With HSE06, we obtain for Pb4SSe3 (space group Pmm2) (remark: doubtful: it includes the strain energy of another functional's geometry) a ΔEf of -0.59 eV atom⁻¹.
With PBEsol, we obtain for the (110) surface plane of Cs2Rh2NiS4 (cesium rhodium nickel sulfide) (space group Fmmm) (film thickness 10.1 Å) a net magnetic moment μ of 0.00 μB per atom.
With PBEsol, we obtain for the (10-10) surface plane of TaCrAlC (tantalum chromium aluminum carbide) (space group P6_3mc) (film thickness 7.7 Å) an electronic density of states near the Fermi level (within about 0.2 eV) of 0.869 states/eV per atom, a spin polarisation near the Fermi level of -7.18 % and a largest atomic spin magnetic moment of 1.902 μ_B.
With r²SCAN+rVV10, we obtain for the neutral Si(i) defect in O8Si3Zn2 (space group C2/m) (39 atoms per supercell) a theoretical largest eigenvalue gap in the neighborhood of the Fermi level of 2.055 eV and a theoretical energy gap between occupied and unoccupied states of 2.055 eV.
With PET-OMAD-S+D3(BJ) (machine-learned potential), we obtain for Be4CN8Si3 (space group C2) a bulk modulus K of 248 GPa.
With rVV10, we obtain for O6Sb2U (space group C2/m) a hole eff. mass (directional harmonic avg.) of 1.030 m_0.
Calculations on BC3Sc3 (110) (space group P4/mmm) (film thickness 11.7 Å) with LDA yield a WF of 4.14 eV.
Calculations on the In(Cd) defect in MgCd2HgTe4 (magnesium cadmium mercury telluride) (space group Amm2) (substitution level 1/8) with HSE06 (remark: doubtful: it includes the strain energy of another functional's geometry) yield a substitution energy of 1.12 eV.
Calculations on Mg4O2S3SeTe2Zn4 (space group Pmm2) with PBEsol yield a theoretical bandgap of 0.00 eV.
Calculations on Ba2Zn4Ga3Si (barium zinc gallium silicide) (space group P-4m2) with BEEF-vdW yield an electronic density of states near the Fermi level (within about 0.4 eV) of 0.463 states/eV per atom.
Calculations on the I(S) defect (site 2 of 4) in SSeSn (space group Pm) (I doping level: 25%) with rev-vdW-DF2 yield a theoretical energy gap between occupied and unoccupied states of 0.000 eV.
With r2SCAN, we obtain for the neutral Ag(As) defect (4-fold site) in Ba2Ag4BiAs3 (barium silver bismuth arsenide) (space group P-4m2) (30 atoms per supercell) an electronic density of states near the Fermi level (within about 0.4 eV) of 0.278 states/eV per atom.
With r²SCAN+SOC, we obtain for Pb substituting for Ta in TaPd (space group P4/nmm) (1 in 16) an electronic density of states near the Fermi level (within about 0.4 eV) of 0.496 states/eV per atom.
Calculations on Sc6TaO12 (scandium tantalum oxide) (space group R-3) with r²SCAN+rVV10 yield an electronic density of states near the Fermi level (within about 0.4 eV) of 0.578 states/eV per atom.
With r2SCAN, we obtain for Sr4Ir2NiPtGa8 (space group Cm) a ρ of 7.579 g/cm3, a nearest-neighbor distance averaged over all atoms of 2.640 Å, a unit-cell edge length a of 8.309 Å, a b-axis length of 14.51 Å, a c-axis length of 5.997 Å and a β (conventional cell) of 110.4 deg.
With MACE-MPA-0 (machine-learned potential), we obtain for a neutral Mn-on-Yb antisite in Yb2MnSe4 (space group Fd-3m) (28-atom cell, from the pure elements) a ΔEf of 2.45 eV.